First-principles data

Crystal & System & Theory & Remark & Result \\
\hline
NH2/NH-terminated amorphous Si3N4 (4.3 NH2/nm², 4.3 NH/nm²) & reaction [C2H3O2]* + Mo(cht)(CO)3 → [C2H3O2]Mo(cht)(CO)2* + CO (Mo(cht)(CO)3 = tricarbonyl(cycloheptatriene)molybdenum) at a full inhibitor layer of acetic acid (bound by AcOH + NH2* → C2H3O2* + NH3; 4.3 per nm²), less one molecule per cell,, 1.16 nm² cell, gas at 10 Pa & transition-state theory on rev-vdW-DF2//r²SCAN+rVV10 & not checked against measurements; its edge-sharing tetrahedra may be unusually reactive; one patch of a glass that a learned potential made; the separated products may be too high; the slab has a lower form; with estimated vibrations & Arrhenius activation energy of desorption of the gaseous product (250 °C) 0.64 eV; log10 of the rate constant of desorption of the gaseous product in s⁻¹ (250 °C) 7.5 \\
gas-phase reaction BMe2(SMe) → BMe2 + SMe & - & a collision-limit estimate on PBE0-D3(BJ) & not checked against measurements & log10 of an upper bound on the high-pressure rate constant in s⁻¹ (200 °C) -28.8; log10 of an upper bound on the high-pressure rate constant in s⁻¹ (300 °C) -20.5; log10 of an upper bound on the high-pressure rate constant in s⁻¹ (400 °C) -14.6 \\
low-density amorphous InGaZnO4 (5.24 g/cm³) & O atom (bonded to 1 In and 3 Zn; 2.81 Å from the defect) at an O vacancy holding one H (charge -1; as H on metal; the missing O was bonded to 2 Ga and 1 Zn; nearest metals Ga at 1.4 Å, Ga at 1.4 Å, Zn at 1.9 Å, Ga at 3.8 Å and In at 3.8 Å) & DFT-r2SCAN & not checked against measurements; a learned potential made the glass; metals trap two of the electrons, and in HSE06 such forms are almost never as stable as charge +1; without the cell's charged background, about 0.2 eV higher per unit of positive charge; with the core hole its sign may differ & initial-state O 1s binding-energy shift (relative to its element's mean in the defect-free film) 0.10 eV; initial-state O 1s binding-energy shift (relative to the same atom without the defect) -0.23 eV \\
isolated Ir atom on a suspended pristine 1H-WSe2 monolayer & - & r²SCAN+rVV10 & this method missed its lab check & binding energy (at its deepest site, against the free atom, positive if bound) 2.70 eV; energy relative to the free atom (at the transition state for passing through) -1.20 eV; energy relative to bulk Ir (at its deepest site) 4.88 eV; energy relative to bulk Ir (at the transition state for passing through) 6.38 eV \\
HF* + * → F* + H* on Si-terminated tetragonal MoSi2(112), with * a surface site & - & harmonic transition-state theory on rev-vdW-DF2 & this method missed its lab check on barriers; the surface itself rearranges & log10 of the forward rate constant in s⁻¹ (200 °C) 9.0; log10 of the forward rate constant in s⁻¹ (300 °C) 9.4; log10 of the forward rate constant in s⁻¹ (400 °C) 9.7; log10 of the backward rate constant in s⁻¹ (300 °C, per site at unit coverages) -6.7; log10 of the reaction probability per collision from the gas (300 °C) -2.3 \\
RhCl2* → RhCl* + Cl* on Rh(111) precovered with 9.9 O/nm² & 1.01 nm² cell & harmonic transition-state theory on r²SCAN+rVV10//rev-vdW-DF2 & the same calculation in rev-vdW-DF2 missed its lab check on clean surfaces' barriers; the layer rearranges into a higher form than its reference, and a lower one may exist; the barrier may be too high, as the path starts above the reactants' lowest state; the search may have missed a lower arrangement of the layer; no saddle, and the path may rise further; the slab's lower magnetic state isn't used & log10 of the forward rate constant in s⁻¹ (200 °C) 5.7; log10 of the forward rate constant in s⁻¹ (300 °C) 7.1; log10 of the forward rate constant in s⁻¹ (400 °C) 8.0; log10 of the backward rate constant in s⁻¹ (300 °C, per site at unit coverages) 12.3 \\
an isolated pair of neutral Be and Tl atoms & lowest electronic state found, relative to the separate atoms & scalar-relativistic PBE0 & not checked against measurements & interaction energy (0.45 Å apart) 739.9 eV; interaction energy (0.5 Å apart) 549.5 eV; interaction energy (0.6 Å apart) 323.0 eV \\
bare Ru(0001) surface & HfI4 adsorbed on a full inhibitor layer of acetic acid (bound by AcOH → C2H3O2* + ½ H2; 7.6 per nm²), 1.57 nm² cell, gas at 10 Pa & transition-state theory on optB88-vdW//r²SCAN+rVV10 & not checked against measurements; with estimated vibrations & log10 of the equilibrium fractional coverage by the intact molecule, ignoring reactions (250 °C) -8.9 \\